Calculated properties

YHBrI [P63mc], at a pressure of 1 GPa | MACE-MPA-0+D3(BJ) (machine-learned potential) | lowest zone-center optical phonon frequency (negative if imaginary): 23.70 cm^-1
ordered Hg0.75Zn0.25S [Amm2], at a pressure of 2 GPa | PBEsol (remark: without LO-TO splitting) | highest-frequency Γ mode without LO–TO splitting: 315 cm^-1
IrSc4Mg3 [P4/mmm] | SevenNet-l3i5 (machine-learned potential) (remark: without LO-TO splitting) | highest-frequency Γ mode without LO–TO splitting: 247 cm^-1
PdNbTiHf [P4mm] | SevenNet-0 (machine-learned potential) (remark: doubtful: it relaxed to a cell whose proportions differ from the given one's by over 8%) | lowest zone-center optical phonon frequency (negative if imaginary): 81.72 cm^-1
VK2Br3F [Immm] | PET-OMat-S (machine-learned potential) (remark: not the ground state; without LO-TO splitting) | highest-frequency Γ mode without LO–TO splitting: 393 cm^-1
Al2Ge2Se3S [Fmm2] | HISS | computed VBM–CBM gap: 0.00 eV
NiCaSiGe2 [I4mm] | MS2 (remark: doubtful: it includes the strain energy of another functional's geometry) | formation energy per atom: -0.40 eV atom⁻¹
Ga2Al3InN6 [Cm], (001) biaxial strain, ε∥ = +3%, ε⊥ = 0 | r²SCAN | lowest zone-center optical phonon frequency (negative if imaginary): 144.0 cm^-1 | average high-frequency dielectric constant: 5.221 | mean long-wavelength refractive index: 2.285
PtNb3Ta [Cm] | PBEsol | formation energy per atom: -0.24 eV atom⁻¹
Al2In3As4Sb [R3m] | PET-OMat-S (machine-learned potential) (remark: without LO-TO splitting) | highest-frequency Γ mode without LO–TO splitting: 345 cm^-1
Mo2TiNb2 [I4/mmm] | HSE03 | density of states within about 0.2 eV of the Fermi energy: 1.117 states/eV per atom
W4La2SiGe3C2 [I4mm] | HSE06 | V/N: 16.7 A^3/atom